{"formula": "Y3AsS2", "sg": "#71", "case": "(100)-oriented surface, 5.9 Å thin film", "xc": "HSEsol", "WF [eV]": 2.83}
{"formula": "TiRh4Al5", "sg": "#123", "case": "(110)-oriented surface, 4.2 Å thin film", "xc": "HSE", "WF [eV]": 4.56}
{"formula": "Zr4C2TeSe", "sg": "#187", "case": "(11-20)-oriented surface, 8.7 Å thin film", "xc": "DFT-LDA", "WF [eV]": 4.06}
{"formula": "ScCuGe", "sg": "#189", "case": "(10-10)-oriented surface, 22.3 Å thin film", "xc": "HISS", "WF [eV]": 3.03}
{"formula": "Mg3Y3Rh2Zn", "sg": "#189", "case": "(10-10)-oriented surface, 12.8 Å thin film", "xc": "WC", "WF [eV]": 2.42}
{"formula": "La5Se4S", "sg": "#139", "case": "(100)-oriented surface, 4.2 Å thin film", "xc": "TASK", "WF [eV]": 1.35}
{"formula": "Nb8Au", "sg": "#139", "case": "(100)-oriented surface, 19.3 Å thin film", "xc": "r²SCAN", "WF [eV]": 3.80}
{"formula": "Au5Ag6Sn", "sg": "#71", "case": "(001)-oriented surface, 18.4 Å thin film", "xc": "GGA-PBEsol", "WF [eV]": 4.68}
{"formula": "Y3Co2", "case": "(0001) surface slab, ca. 12 Å thick, outermost yttrium exchanged for lanthanum", "xc": "GGA-PBEsol", "WF [eV]": 2.26}
{"formula": "In2AlN3", "sg": "#164", "case": "(11-20)-oriented surface, 9.4 Å thin film", "xc": "DFT-LDA", "WF [eV]": 4.86}
{"formula": "Co4Ni5", "sg": "#139", "case": "(100)-oriented surface, 7.4 Å thin film", "xc": "r2SCAN+SOC", "WF [eV]": 4.49}
{"formula": "Hf2CuGa", "sg": "#225", "case": "(110)-oriented surface, 9.2 Å thin film", "xc": "GGA-PBEsol", "WF [eV]": 4.27}